Computed values

rock-salt AlAs
functional: PBE+D3(BJ)
density of states within about 0.4 eV of the Fermi level: 0.359 states/eV per atom

CaF2-type CoSi2, neutral native Co interstitial (Co_i), cobalt-rich, 24 atoms/cell
functional: BLYP
remark: doubtful: it includes the strain energy of another functional's geometry
formation energy: 0.86 eV

rhombohedral MgZnO2 in No. 160, (11-20)-oriented surface, 8.2 Å slab
functional: HSE06@PBE
ionization energy: 6.99 eV

CdTeMoO6 in P-421m, sheet, 2 layers
functional: rev-vdW-DF2
cleavage energy: 0.45 J/m2

orthorhombic Y2PF3 in No. 65
functional: DFT-r2SCAN
calculated widest gap near the Fermi level: 1.185 eV
calculated gap between filled and empty levels: 1.185 eV

wulfenite (PbMoO4), (001)-oriented surface, 6.2 Å slab
functional: HSE06@PBE
calculated smallest direct gap: 4.622 eV

rhombohedral GaAlO3 in No. 148, (10-11)-oriented surface, 8.1 Å slab
functional: DFT (LDA)
remark: doubtful: it includes the strain energy of another functional's geometry
surface energy: 2.31 J/m2

beta-Ga2O3, (100)-oriented surface, 11.9 Å slab
functional: vdW-DF2
calculated band gap: 2.12 eV
measured: bulk Ga2O3 (β, C2/m): optical gap 4.7 eV (single crystal, (100) face, UV transmission)

hexagonal Ru3Ga in No. 194, (0001)-oriented surface, 6.5 Å slab
functional: RPBE
remark: doubtful: it includes the strain energy of another functional's geometry
surface energy: 1.38 J/m2

monoclinic Ti3Ta2Ru5 in No. 10
functional: AM05+SOC
remark: doubtful: it includes the strain energy of another functional's geometry
formation energy: -0.55 eV/atom

rhombohedral Zr3C2 in No. 160, substitutional Si on the C site (Si_C) (site 1 of 2), 7.14% Si doping
functional: DFT-PBEsol
remark: doubtful: the average over energy may be far from the value at the Fermi level itself, and can even change the other way
density of states within about 0.4 eV of the Fermi level: 0.449 states/eV per atom

hexagonal SrIn2P2 in No. 194, substitutional La on the Sr site (La_Sr), 1 of 6 replaced
functional: WC
remark: doubtful: the moment doesn't fit the electron count, so bands are partly filled on this k-mesh
net spin moment of the cell: 0.777 μB
largest spin moment on one atom: 0.086 μB

tetragonal MoGeSi in No. 107, substitutional Pb on the Ge site (Pb_Ge), 1 of 9 replaced
functional: DFT-PBE
substitution energy: 2.44 eV

1T-TiS2 in No. 164, neutral native Ti interstitial (Ti_i), supercell of 27 atoms
functional: GFN1-xTB (tight binding)
remark: doubtful: it relaxed to a cell whose proportions differ from the given one's by over 8%
density of states within about 0.4 eV of the Fermi level: 0.933 states/eV per atom

orthorhombic PdNiSi2 in No. 31, (100)-oriented surface, 5.1 Å slab
functional: revPBE
calculated band gap: 0.00 eV

cubic Ba2TiPbO6 in No. 225, neutral missing Ba atom (V_Ba), supercell of 30 atoms
functional: DFT-PBEsol
remark: doubtful: the moment doesn't fit the electron count, so bands are partly filled on this k-mesh
calculated widest gap near the Fermi level: 1.426 eV
calculated gap between filled and empty levels: 0.000 eV

zinc-blende CuCl in F-43m, (110) surface, 7.5 Å film
functional: PBE+U
remark: doubtful: it includes the strain energy of another functional's geometry
surface energy: 0.08 J/m2

hexagonal RhCo in No. 187, (11-20)-oriented surface, 3.9 Å slab
functional: vdW-DF-cx
net magnetic moment: 1.29 μB/atom

monoclinic YInScAlN4 in No. 10
functional: PET-OMat-S+D3(BJ) (machine-learned potential)
elastic Debye temperature: 626.0 K

HfTe2 in P-3m1, sheet, 2 layers
functional: DFT-PBEsol
density of states within about 0.2 eV of the Fermi level: 0.242 states/eV per atom

rhombohedral SiGe5N8 in No. 166
functional: MACE-MPA-0 (machine-learned potential)
bulk modulus: 206 GPa

t-LaNbO4, (001)-oriented surface, 5.9 Å slab
functional: DFT-PBE
mean distance to the nearest neighbour: 1.951 Å
distance between the film's outermost nuclei: 4.682 Å
shortest distance between two atoms: 1.830 Å

trigonal SnGe2Si9 in No. 157
functional: MACE-MPA-0 (machine-learned potential)
volume: 22.0 Å³/atom

orthorhombic Ti2CTe2 in No. 69
functional: rev-vdW-DF2
lattice constant a: 5.847 Å
lattice constant b: 5.848 Å
lattice constant c: 13.08 Å
density: 5.390 g/cm³
mean distance to the nearest neighbour: 2.381 Å
mean distance from Te to its 4 nearest neighbours: 2.850 Å